Simulation summary

NbW (space group Pm-3m) by PBE -> calculated band gap 0.00 eV
HfSiC2 (space group P3m1), +2% strain applied along the [1-100] axis by HSE06@PBE -> calculated band gap 2.13 eV
zinc-blende mercury selenide, under an applied pressure of 4 GPa by PBE0 (remark: doubtful: the k-mesh, or the interpolation on it, may be too coarse) -> calculated band gap 0.55 eV [measured: HgSe (F-43m) at ambient pressure: band gap = 0.0 eV (zero-gap material)]
cubic barium fluoride by PBE -> calculated band gap 6.97 eV [measured: band gap = 10.59 eV (fluorite, low temperature)]